Computed values

| crystal | system | functional | shortest Ga-O distance to the leaving ligand in the reactant [Å] | longest Ga-O distance to the leaving ligand in the reactant [Å] | total Wiberg-Mayer bond order to the leaving ligand | relaxed force constant of the bond that breaks [N/m] | Bader charge on the leaving ligand in the reactant [e] | electronic dissociation energy to unrelaxed fragments [kJ/mol] |
|---|---|---|---|---|---|---|---|---|
| gas-phase reaction Ga(mmp) → Ga + mmp | mmp: 1-methoxy-2-methyl-2-propoxo | PBE0-D3(BJ) | 1.841 | 2.495 | 1.06 | 240 | -0.69 | 435 |